| formula | space group | functional | result |
|---|---|---|---|
| HfAg3Te4 | P-43m | r2SCAN+rVV10 | 11 component of the elastic stiffness tensor in Voigt notation 32.0 GPa; 12 component of the elastic stiffness tensor in Voigt notation 12.1 GPa; 44 component of the elastic stiffness tensor in Voigt notation 2.4 GPa |
| Sr6TeSe2S3 | C2/m | r2SCAN+rVV10 | 44 component of the elastic stiffness tensor in Voigt notation 46.6 GPa; 55 component of the elastic stiffness tensor in Voigt notation 27.0 GPa; 66 component of the elastic stiffness tensor in Voigt notation 25.0 GPa; 15 component of the elastic stiffness tensor in Voigt notation 10.0 GPa; 25 component of the elastic stiffness tensor in Voigt notation -5.3 GPa; 35 component of the elastic stiffness tensor in Voigt notation -4.8 GPa |
| SnCaSrN | Cmcm | r²SCAN | 44 component of the elastic stiffness tensor in Voigt notation 48.2 GPa; 55 component of the elastic stiffness tensor in Voigt notation 39.4 GPa; 66 component of the elastic stiffness tensor in Voigt notation 29.6 GPa |
| MgCuAu4 | C2/m | r²SCAN | 11 component of the elastic stiffness tensor in Voigt notation 167 GPa; 12 component of the elastic stiffness tensor in Voigt notation 130 GPa; 13 component of the elastic stiffness tensor in Voigt notation 108 GPa; 22 component of the elastic stiffness tensor in Voigt notation 139 GPa; 23 component of the elastic stiffness tensor in Voigt notation 123 GPa; 33 component of the elastic stiffness tensor in Voigt notation 142 GPa |
| Sr2MgAg2 | C2/m | r²SCAN | 46 component of the elastic stiffness tensor in Voigt notation 1.3 GPa |
| CrAgBaTe3 | P21/m | r2SCAN+rVV10 | 44 component of the elastic stiffness tensor in Voigt notation 25.8 GPa; 55 component of the elastic stiffness tensor in Voigt notation 16.0 GPa; 66 component of the elastic stiffness tensor in Voigt notation 36.3 GPa; 15 component of the elastic stiffness tensor in Voigt notation -4.5 GPa; 25 component of the elastic stiffness tensor in Voigt notation -4.5 GPa; 35 component of the elastic stiffness tensor in Voigt notation 7.9 GPa |
| In3Rh2Nb3 | P-62m | r²SCAN | 11 component of the elastic stiffness tensor in Voigt notation 241 GPa; 12 component of the elastic stiffness tensor in Voigt notation 127 GPa; 13 component of the elastic stiffness tensor in Voigt notation 107 GPa; 33 component of the elastic stiffness tensor in Voigt notation 281 GPa; 44 component of the elastic stiffness tensor in Voigt notation 76.8 GPa |
| SnNiGd | Pnma | r²SCAN | 11 component of the elastic stiffness tensor in Voigt notation 147 GPa; 12 component of the elastic stiffness tensor in Voigt notation 45.1 GPa; 13 component of the elastic stiffness tensor in Voigt notation 64.6 GPa; 22 component of the elastic stiffness tensor in Voigt notation 150 GPa; 23 component of the elastic stiffness tensor in Voigt notation 91.3 GPa; 33 component of the elastic stiffness tensor in Voigt notation 138 GPa |
| Ba3FeO5 | Pnma | r2SCAN+U | 44 component of the elastic stiffness tensor in Voigt notation 23.6 GPa; 55 component of the elastic stiffness tensor in Voigt notation 26.8 GPa; 66 component of the elastic stiffness tensor in Voigt notation 32.6 GPa |
| ZnCu4Mg5 | P4/mmm | r²SCAN | 11 component of the elastic stiffness tensor in Voigt notation 95.5 GPa; 12 component of the elastic stiffness tensor in Voigt notation 63.0 GPa; 13 component of the elastic stiffness tensor in Voigt notation 59.8 GPa; 33 component of the elastic stiffness tensor in Voigt notation 94.9 GPa; 44 component of the elastic stiffness tensor in Voigt notation 68.8 GPa; 66 component of the elastic stiffness tensor in Voigt notation 69.8 GPa |
| AgPt2S4 | P2/m | r²SCAN | 11 component of the elastic stiffness tensor in Voigt notation 148 GPa; 12 component of the elastic stiffness tensor in Voigt notation 64.0 GPa; 13 component of the elastic stiffness tensor in Voigt notation 66.4 GPa; 22 component of the elastic stiffness tensor in Voigt notation 154 GPa; 23 component of the elastic stiffness tensor in Voigt notation 62.9 GPa; 33 component of the elastic stiffness tensor in Voigt notation 136 GPa |
| ZnV4P6O24 | P-1 | r2SCAN+U | 45 component of the elastic stiffness tensor in Voigt notation -7.7 GPa; 46 component of the elastic stiffness tensor in Voigt notation 0.9 GPa; 56 component of the elastic stiffness tensor in Voigt notation -1.7 GPa |
| TaW | Cmmm | r²SCAN | 11 component of the elastic stiffness tensor in Voigt notation 366 GPa; 12 component of the elastic stiffness tensor in Voigt notation 192 GPa; 13 component of the elastic stiffness tensor in Voigt notation 211 GPa; 22 component of the elastic stiffness tensor in Voigt notation 350 GPa; 23 component of the elastic stiffness tensor in Voigt notation 206 GPa; 33 component of the elastic stiffness tensor in Voigt notation 377 GPa |
| Ba3Nb2O2(PO4)4 | P-1 | r²SCAN | 24 component of the elastic stiffness tensor in Voigt notation 0.0 GPa; 25 component of the elastic stiffness tensor in Voigt notation 5.5 GPa; 26 component of the elastic stiffness tensor in Voigt notation -20.2 GPa; 34 component of the elastic stiffness tensor in Voigt notation 0.5 GPa; 35 component of the elastic stiffness tensor in Voigt notation 4.9 GPa; 36 component of the elastic stiffness tensor in Voigt notation 0.1 GPa |
| Li2NaBP2O8 | P-1 | r²SCAN | 24 component of the elastic stiffness tensor in Voigt notation -1.3 GPa; 25 component of the elastic stiffness tensor in Voigt notation 4.0 GPa; 26 component of the elastic stiffness tensor in Voigt notation -5.5 GPa; 34 component of the elastic stiffness tensor in Voigt notation -16.9 GPa; 35 component of the elastic stiffness tensor in Voigt notation -31.0 GPa; 36 component of the elastic stiffness tensor in Voigt notation -8.7 GPa |
| VNiZnO4 | C2221 | r2SCAN+U | 44 component of the elastic stiffness tensor in Voigt notation 83.1 GPa; 55 component of the elastic stiffness tensor in Voigt notation 88.0 GPa; 66 component of the elastic stiffness tensor in Voigt notation 83.4 GPa |